Simulation summary

β-Ga2O3 [C2/m], W_Ga, octahedrally coordinated Ga site, +2 charge state, 1 unpaired electron, free-carrier scattering excluded, defect density 1×10²⁰ /cm³, at 300 K, relaxation-time approx. by r2SCAN + T-matrix and Boltzmann transport (remark: this method missed its lab check on dopants that give free carriers; the defect's scattering is probably a little low; leaves out scattering by the defect's spin or reorientation) -> cut-off frequency below which phonon modes account for 50% of the lattice heat conduction 2.0 THz, phonon mean free path (MFP) at which cumulative κ reaches 50% of the total 69 nm
AlN, Au_Al, charge q = 0, 2S = 2, n_def = 1×10²⁰ cm⁻³, T = 300 K, BTE-RTA by PBEsol (partly with r2SCAN force constants) + T-matrix and Boltzmann transport (remark: the same calculation in r2SCAN missed its lab check; leaves out scattering by the defect's spin or reorientation; rough, as its electronic state depends on the k-points; sensitive to a small gap between the defect's levels) -> cut-off frequency below which phonon modes account for 50% of the lattice heat conduction 7.4 THz, phonon mean free path (MFP) at which cumulative κ reaches 50% of the total 32 nm
MgO, C_i, +4 charge state, 1 × 10²⁰ defects per cm³, at 300 K within the relaxation time approximation, excluding scattering by free carriers by HSE06 (partly with r2SCAN force constants) + T-matrix and Boltzmann transport (remark: the same calculation in r2SCAN missed its lab check on dopants that give free carriers; the defect's scattering is probably a little low) -> cut-off frequency below which phonon modes account for 50% of the lattice heat conduction 4.9 THz, phonon mean free path (MFP) at which cumulative κ reaches 50% of the total 31 nm